compound & symmetry & method & G (polycrystalline average) [GPa] & E_iso [GPa] & isotropic Poisson's ratio & c11 [GPa] & c12 [GPa] & c13 [GPa] & experiment \\
\hline
orthorhombic Re2P & Pnma, No. 62 & MS2 & 204 & 506 & 0.242 & 693 & 222 & 207 & - \\
tetragonal LiGdF4 & I4_1/a, No. 88 & r2SCAN+D3 & 31.4 & 84.1 & 0.338 & 119 & 59.2 & 67.0 & - \\
half-Heusler ZrCoSb & F-43m, No. 216 & revPBE & 75.9 & 191 & 0.255 & 256 & 66.6 & 66.6 & Young's modulus 207 GPa (half-Heusler, polycrystal, spark plasma sintered, PEM) \\
wurtzite GaN & P6_3mc, No. 186 & B3LYP & 117 & 290 & 0.237 & 354 & 116 & 80.9 & shear modulus 118 GPa, Young's modulus 290 GPa, Poisson's ratio 0.183 (298 K), C11 390 GPa (298 K), C12 145 GPa (298 K), C13 106 GPa (wurtzite, single crystal, bulk) \\